Simulation summary

NiAs-type NiBi (P63/mmc, No. 194) was studied in optB88-vdW, where its DOS within ~0.4 eV of EF equals 0.645 states/eV per atom.

Within PBE, Sc2Ag4MgAl (P4/mmm) (1 + 1 superlattice) is found to have a DOS within ~0.4 eV of EF of 0.511 states/eV per atom.

Within PW91, Ni2Cu2AlIn (P3m1, No. 156) (1 + 1 superlattice) is found to have a DOS within ~0.4 eV of EF of 0.643 states/eV per atom.

Within RPBE, YNiCo (Imma, No. 74) is found to have a DOS within ~0.4 eV of EF of 0.938 states/eV per atom, a spin polarisation near the Fermi level of -35.39 % and a maximum atom-resolved spin moment of 0.919 μB.

Within LDA, TaNbCN (Pm, No. 6) is found to have a DOS within ~0.4 eV of EF of 0.504 states/eV per atom.

Within PBEsol, inverse perovskite Ti3InC is found to have a DOS within ~0.4 eV of EF of 0.710 states/eV per atom.

Ta2SnPbS4 (P-3m1, No. 164) (1 + 1 superlattice) was studied in rSCAN, where its DOS within ~0.4 eV of EF equals 0.284 states/eV per atom.

Within PBEsol, Bi2FeRuO6 (R3, No. 146) (2 + 2 superlattice) (remark: doubtful: the average over energy may be far from the value at the Fermi level itself, and can even change the other way) is found to have a DOS within ~0.4 eV of EF of 0.630 states/eV per atom.

Within SCAN, V (Im-3m, No. 229) is found to have a DOS within ~0.4 eV of EF of 1.550 states/eV per atom, a direction-averaged ωp of 8.404 eV and a product of resistivity and electron mean free path, averaged over directions of 3.413 10⁻¹⁶ Ω m². When it is measured, the plasma energy is 5.29 eV (from infrared Drude fit, optical).

Within optB88-vdW, TaMoSe2S2 (P3m1, No. 156) (4 + 4 superlattice) is found to have a DOS within ~0.4 eV of EF of 0.371 states/eV per atom.

FeNiSeTe (P-6m2) (4 + 4 superlattice) was studied in PBE, where its DOS within ~0.4 eV of EF equals 0.945 states/eV per atom, its spin polarisation near the Fermi level equals -30.59 % and its maximum atom-resolved spin moment equals 2.432 μB.

TaInSe2 (P-6m2, No. 187) was studied in rSCAN, where its DOS within ~0.4 eV of EF equals 0.378 states/eV per atom.

Within PBEsol, AuCu3-type ThSn3 is found to have a DOS within ~0.4 eV of EF of 0.706 states/eV per atom.

Within PBE+D3(BJ), HfZrBr3Cl3 (P31m, No. 157) (1 + 1 superlattice) (remark: doubtful) is found to have a DOS within ~0.4 eV of EF of 0.308 states/eV per atom.

HfWS2Se2 (P3m1) (1 + 1 superlattice) was studied in r2SCAN, where its DOS within ~0.4 eV of EF equals 0.149 states/eV per atom.

NbWSSe3 (Pmm2) was studied in rVV10, where its DOS within ~0.4 eV of EF equals 0.442 states/eV per atom.